Simulation summary

crystal  space group  case  theory  remark  result  measured
Nb3Mo3SnSi  R3  (21-31) surface  r²SCAN  -  surface energy 2.5 J/m2  -
PbGe$_3$  P$\bar{4}$m2, tetragonal  -  r2SCAN+rVV10  -  magnetic moment 0.0 μB/atom  -
Ag$_3$BiTe$_3$  R$\bar{3}$, rhombohedral  -  r2SCAN+rVV10  -  density 7.80 g/cm³; energy above competing phases 35 meV/atom; cohesive energy 2.91 eV/atom  -
GdScO$_2$  R$\bar{3}$m, rhombohedral  -  r²SCAN  -  volume 17 Å³/atom  -
(010) LaCo$_2$Ga$_5$ surface  Immm, orthorhombic  -  r²SCAN  -  surface energy 1.4 J/m2  -
Mg2Ga2Se4S  P-3m1  (0001) surface  r2SCAN+rVV10  -  ionization potential 5.3 eV  -
(21$\bar{3}$1) Sc$_3$GaO$_6$ surface  R$\bar{3}$, rhombohedral  -  r²SCAN  with the H2O split  adsorption energy of H2O on a metal or metalloid ion -2.87 eV; adsorption energy of CO on a metal or metalloid ion less that of H2O 2.32 eV  -
MgZnSi$_2$P$_4$  I$\bar{4}$, tetragonal  -  r2SCAN+rVV10  -  electrons' distance to the next band at their edge 0.75 eV; holes' least distance to the next band, among the states near their edge 0.10 eV; hole mass in the lightest direction 0.45 mₑ; hole mass in the heaviest direction 0.59 mₑ; distance from the holes' edge to the other spin's 0.00 eV; holes' distance to the next band at their edge 0.17 eV  -
TiWC2  R-3m  -  r²SCAN  -  formation energy -0.5 eV/atom  -
α-Bi$_2$O$_3$  P2$_1$/c, monoclinic  -  HSE06  -  calculated least direct gap 3.59 eV; calculated band gap with spin-orbit coupling 3.08 eV  band gap = 2.8 eV (approximate); Bi2O3 (β, tetragonal, P-421c): band gap = 2.58 eV
Cs5Hg19  I4/m  -  r2SCAN+rVV10  -  bulk modulus 22 GPa  -
FeAl$_{15}$Sn$_8$O$_{32}$  P1, triclinic  -  r²SCAN  the magnetic order is undecided  magnetic moment 0.1 μB/atom  -
perovskite LaInO$_3$  -  start: r²SCAN  GW (G₀W₀@r2SCAN)  -  calculated band gap 4.7 eV  -
La13Ga2  P-1  (-211) surface  r²SCAN  -  work function 3.0 eV  -
CaSn$_3$  Pm$\bar{3}$m, cubic  -  r²SCAN  -  density 6.18 g/cm³; energy above competing phases 53 meV/atom; cohesive energy 3.32 eV/atom; states at Fermi level 0.24 per eV per atom  density = 6.01 g/cm³ (273 K)
(1$\bar{3}$0) PtICl surface  P$\bar{1}$, triclinic  -  r2SCAN+rVV10  -  surface energy 0.2 J/m2  -
(21$\bar{3}$1) Zr$_6$N surface  P$\bar{3}$1m, trigonal  -  r²SCAN  -  work function 3.5 eV  -
Ga4V2O9  C2/m  (100) surface  the study of adsorption in HSE06+D4 (starting from r2SCAN's structures)  -  adsorption energy of H2O by HSE06+D4 -0.83 eV; adsorption energy of NH3 by HSE06+D4 -1.17 eV; adsorption energy of H2O less that of NH3 by HSE06+D4 0.34 eV  -
Hf$_{12}$Sn$_3$MoO$_{32}$  C2, monoclinic  -  r²SCAN  the magnetic order is undecided  largest atomic moment 1.07 μB; magnetisation 0.04 T; lead of parallel spins over the best other order 0.0 meV per magnetic atom  -
Hf$_2$AlN MAX phase  P6$_3$/mmc, hexagonal  -  r²SCAN  -  energy of the cheapest swap of two unlike atoms 2.76 eV  -
Zr$_2$SnO$_6$  C2/m, monoclinic  -  PBE0  -  calculated least direct gap 5.57 eV; density 6.40 g/cm³; energy above competing phases 86 meV/atom  -
(010) MgAl$_2$SiN$_4$ surface  Pmn2$_1$, orthorhombic  -  r²SCAN  about 0.6 eV less on a face of like energy  semilocal ionisation energy 5.92 eV; semilocal electron affinity 1.01 eV  -
CaMgSb$_2$  Pnma, orthorhombic  -  r2SCAN+rVV10  -  bulk modulus 40 GPa  -
(111) Tb$_2$MgNi$_2$Cd$_2$ surface  Cmmm, orthorhombic  treated as non-magnetic  r²SCAN  -  work function 3.6 eV  -
Ga$_3$SiCN$_3$  P3m1, trigonal  -  r²SCAN  -  density 5.45 g/cm³; energy above competing phases 82 meV/atom; cohesive energy 4.94 eV/atom  -
ScZn$_8$Si$_7$Sb$_{16}$  I$\bar{4}$, tetragonal  -  HSEsol  -  magnetic moment 0.0 μB/atom  -
Sc$_4$Se$_3$S  Cmmm, orthorhombic  -  r2SCAN+rVV10  -  calculated band gap 0.0 eV  -
Ti$_2$V$_4$O$_9$  P$\bar{3}$c1, trigonal  element: V  r2SCAN+U+V (U and V by linear response)  -  largest moment of an atom by r2SCAN+U+V 2.16 μB  -
chalcopyrite TlCuS$_2$  -  -  r²SCAN  -  magnetic moment 0.0 μB/atom  -
Sr$_3$Pd$_2$O$_5$  Immm, orthorhombic  -  r²SCAN  -  volume 15 Å³/atom  -
Sr16Y7Bi8RhO48  P-1  -  r2SCANh  -  density 6.52 g/cm³; energy above competing phases 8 meV/atom  -
CaIn$_2$  P6$_3$/mmc, hexagonal  -  r2SCAN+rVV10  -  elongation of the equilibrium shape 1; flatness of the equilibrium shape 1.1; share of the equilibrium shape on its main form of face 45 %; mean surface energy of the equilibrium shape 0.96 J/m²; formation energy of a 5 nm particle -0.399 eV per atom; sphericity of the equilibrium shape 0.97  -